First-principles data

At the r2SCAN+rVV10 level, P-4m2 Ga2AsP(100) [zincblende (110)] on F-43m AlAs(110) shows a work of separation per unit area of 2.00 J/m2, a shortest interatomic distance across the interface of 2.38 angstrom and an interface dipole potential step ΔV of 0.124 eV.
According to r2SCAN, Mn₅Ni₈Sn₃ (space group R-3m) has a maximum on-site magnetic moment of 3.82 Bohr magnetons, a magnetisation μ_0M of 1.25 T, a magnitude of the spin polarization at the Fermi level of 34 % and an energy of the lowest non-ferromagnetic order relative to the ferromagnetic state of 10 meV per magnetic atom.
According to r2SCAN+rVV10, WC-type MoP(0001)/cubic CoAl₂O₄(111) (remark: this method failed a lab check: work of separation) has a work of separation per unit area of 1.99 J/m2.
At the r2SCAN+rVV10 with HSE06 band edges level, a cubic GaN(111)B/hexagonal MoSe₂(0001) heterostructure, coincidence cell 2 shows a band offset VBM(film) − VBM(substrate) of -0.254 eV and a band offset CBM(film) − CBM(substrate) of 1.35 eV.
At the r2SCAN+rVV10 level, cubic V₃Sn(100)/rhombohedral MgCN₂(01-12) (remark: this method failed a lab check: work of separation) shows a work of separation per unit area of 1.08 J/m2.
According to r2SCAN+rVV10 with HSE06 band edges, Ima2 Ba2In2O5(100) on I-42d CdSiAs2(101) has a band offset VBM(film) − VBM(substrate) of -0.468 eV and a band offset CBM(film) − CBM(substrate) of 0.258 eV.
According to r2SCAN+rVV10, cubic TaC(100)/cubic K₂SnCl₆(100) (remark: this method failed a lab check: work of separation) has a work of separation per unit area of 0.290 J/m2.
At the r2SCAN+rVV10 level, tetragonal ZrS(001)/orthorhombic YBO₃(100) shows a shortest interatomic distance across the interface of 2.26 angstrom and an interface dipole potential step ΔV of 0.540 eV.
At the r2SCAN+rVV10 level, CsCl-type NdHg(110)/fcc Au(100), coincidence cell 4 shows a work of separation per unit area of 2.63 J/m2, a shortest interatomic distance across the interface of 2.80 angstrom and a contact potential difference V_CPD of -1.66 eV.
At the r2SCAN+rVV10 with HSE06 band edges level, a rhombohedral MgTiO₃(10-14)/cubic GeTe(110) heterostructure shows a band offset VBM(film) − VBM(substrate) of -4.08 eV and a band offset CBM(film) − CBM(substrate) of 0.902 eV.
At the r2SCAN level, Zr₂PbC (space group P6₃/mmc) shows a G-modulus of 76 GPa and a tensile modulus of 190 GPa.
At the r2SCAN+rVV10 with HSE06 band edges level, a hexagonal InGaO₃(0001)/tetragonal YPO₄(100) heterostructure shows a band offset VBM(film) − VBM(substrate) of 0.0700 eV and a band offset CBM(film) − CBM(substrate) of -4.50 eV.